Calculated properties

monoclinic-phase HfO2 (-111), bare, then loaded with HBr at 6.9 per square nanometre, recoil ejection of HBr from the surface, E_recoil = 0.3131 eV applied to HBr as a whole along the outward surface normal, no covalent bond to the surface, Br outermost, 1.31 nm² surface cell, 0 K, one trajectory / r2SCAN molecular dynamics / potential energy change ΔV at 61.3 fs along the trajectory: 0.06 eV / potential energy change ΔV at 131.8 fs along the trajectory: 0.14 eV / potential energy change ΔV at 220.3 fs along the trajectory: 0.19 eV